DFT results

| formula | system | theory | remark | result |
|---|---|---|---|---|
| Ti(OiPr)4 adsorbed on hydroxylated α-Al2O3(0001), with 15.3 bridging OH per nm² | coverage 0.73 per nm², intact | r2SCAN+rVV10 | - | shortest bond from adsorbate Ti to surface O 2.46 Å; shortest donor-H-to-acceptor distance in O-H···O hydrogen bonds from the surface 1.76 Å; maximum change in Ti–O bond length upon adsorption 0.045 Å; maximum change in C–O bond length upon adsorption 0.017 Å |
| Ti(OiPr)4 adsorbed on Mo(110), with half a layer of O in threefold hollows (2×1) | coverage 0.55 per nm², intact | rev-vdW-DF2 | at best metastable, as a reacted form is lower in r2SCAN+rVV10 | shortest bond from adsorbate Ti to surface O 2.10 Å |
| TiBr₄/α-quartz SiO₂(0001), geminal silanol density 9.7 nm⁻² | coverage 0.70 per nm², intact | r2SCAN+rVV10 | - | shortest bond from adsorbate Ti to surface O 2.28 Å; smallest H-acceptor separation among surface-donated O-H···Br hydrogen bonds 2.54 Å; maximum change in Br–Ti bond length upon adsorption 0.062 Å |
| TiCl₄ adsorbed on AlN(10-10) carrying a single OH on every top-layer Al and a single H on every top-layer N | coverage 1.08 per nm², intact | r2SCAN+rVV10 | the surface is metastable, as it has a lower form | shortest bond from adsorbate Ti to surface O 2.15 Å; smallest H-acceptor separation among surface-donated N-H···Cl hydrogen bonds 2.51 Å; maximum change in Ti–Cl bond length upon adsorption 0.227 Å |